Task: estimate the HSE06-D3(BJ)//r2SCAN+rVV10 with a ωB97M-V cluster correction result for the etch step (*O)3SiCl + HF(g) + H2O(g) → (*O)3SiF + HCl(g) + H2O(g) (HF replacing Cl, with H2O as the proton's relay) on α-cristobalite SiO2(101) surface with 4.9 single silanols/nm² (lateral cell size: 1.63 nm²) (remark: not checked against measurements).
Answer: total adsorption energy of the two co-adsorbed reactants (negative for exothermic adsorption) -1.18 eV and net energy change from isolated reactants to isolated products -0.39 eV